First-principles data

| Formula | System | Functional | Remark | Quadrupole coupling C_Q of ¹⁷O [MHz] |
|---|---|---|---|---|
| amorphous InGaZnO<sub>4</sub> quenched at 3 K/ps | O atom (bonded to 2 In and 1 Ga; 3.17 Å from the defect) at an O vacancy holding one H (charge -1; as H on metal; the missing O was bonded to 2 In and 1 Zn; nearest metals In at 1.8 Å, In at 1.8 Å, Zn at 2.0 Å, Ga at 3.0 Å and Ga at 3.4 Å) | HSE06 on r2SCAN geometries | such values missed their lab check; a learned potential made the glass; metals trap two of the electrons, and in HSE06 such forms are almost never as stable as charge +1 | 4.72 |